reaction 5/2 Zn(C2H5)2(g) + RuF5(g) → Ru(s) + 5/2 ZnF2(g) + 5/2 C2H4(g) + 5/2 C2H6(g) | optB88-vdW//rev-vdW-DF2 (remark: this method missed its lab check, putting depositions too far uphill) | electronic reaction energy -4.94 eV | reaction free energy with each gas at 1 bar (200 °C) -7.39 eV | reaction free energy with each gas at 1 bar (300 °C) -7.86 eV | reaction free energy with each gas at 1 bar (400 °C) -8.33 eV
reaction Mo((CH3)3CN)2(N(CH3)2)2(g) + 3/2 CH3OH(g) → Mo(s) + 4 HCN(g) + 3/2 CO(g) + 8 CH4(g) | r2SCAN+rVV10//rev-vdW-DF2 (remark: this method missed its lab check, putting depositions too far uphill) | electronic reaction energy 5.03 eV | reaction free energy with each gas at 1 bar (200 °C) -3.60 eV | reaction free energy with each gas at 1 bar (300 °C) -5.19 eV | reaction free energy with each gas at 1 bar (400 °C) -6.76 eV
reaction Rh(hfac)(CO)2(g) + 7/4 O2(g) → Rh(s) + 5/2 CF2O(g) + 1/2 CO2(g) + 4 CO(g) + HF(g), hfac: hexafluoroacetylacetonate | RPBE//rev-vdW-DF2 (remark: this method missed its lab check, putting depositions too far uphill) | electronic reaction energy -4.43 eV | reaction free energy with each gas at 1 bar (200 °C) -8.74 eV | reaction free energy with each gas at 1 bar (300 °C) -9.56 eV | reaction free energy with each gas at 1 bar (400 °C) -10.38 eV